NaMn(AsO4)(CO3) in P21 | r2SCAN+U | electrons per atom (filled shells, As 4p) 1.2 | band centre from the valence band top (filled shells, As 4p) -4.80 eV | electrons per atom (filled shells, O 2p) 4.8 | band centre from the valence band top (filled shells, O 2p) -2.56 eV
CdCl6MgPb in P-31c | r2SCAN+rVV10 | electron effective mass 1.10 m_e
Hf3MgN in Cmcm | r2SCAN meta-GGA | field gradient Vzz (Mg) 2.08 ×10²¹ V/m² | field gradient's asymmetry (Mg) 0.12 | quadrupole coupling size (Mg) 10.0 MHz | highest NQR line (Mg) 2.99 MHz | field gradient Vzz (N) 0.91 ×10²¹ V/m² | field gradient's asymmetry (N) 0.05
CaO6SeTi in P-31c | r2SCAN meta-GGA | electron mass (in the ab plane) 0.88 m_e | electron mass (along c) 5.9 m_e